DFT results

Within r2SCAN meta-GGA, Se on O's site in bixbyite In2O3 (Ia-3) (neutral) is found to have a distance of the selenium atom from its nominal lattice position of 0.31 Å.